transition-state theory on HSE06-D3(BJ)//r²SCAN+rVV10 predicts that the reaction O-H* + AlEt3 → O-AlEt2* + C2H6 (AlEt3 = triethylaluminium) at a full inhibitor layer of (dimethylamino)trimethylsilane (bound by SiMe3(NMe2) + H* → SiC3H9* + C2H7N; 2.8 per nm²) on amorphous SiO2 with 4.1 OH per nm² (1.45 nm² cell, gas at 10 Pa) (remark: not checked against measurements; one patch of a glass that a learned potential made; the slab has a lower form; with estimated vibrations) has an Arrhenius activation energy of the surface reaction starting from the adsorbed state at 250 °C of 1.72 eV, a log10 of the surface reaction rate constant relative to the adsorbed state, k in s⁻¹, T = 250 °C of -6.6, a log10(k_−1/s⁻¹) for the reverse step at 250 °C of -19.0 and a log10 of the reaction probability at 250 °C of -18.0.